* orthorhombic Al1 Ca2 Ir2 (space group Immm, no. 71), under uniaxial strain of -0.75% in the [001] direction: DFT (r2SCAN) mean atomic volume 20.4 A^3/atom
* stannite Ag2ZnSiSe4 (space group I-42m, no. 121): CAM-B3LYP mean atomic volume 24.7 A^3/atom
* cubic ScBi (scandium monobismuthide) (space group Pm-3m, no. 221): DFT (LDA) density of states within about 0.2 eV of the Fermi energy 1.459 states/eV per atom
* monoclinic Ca4 Ge1 S3 Te2 (space group C2, no. 5): DFT (r2SCAN) calculated smallest valence-to-conduction band gap at the same k-point 2.242 eV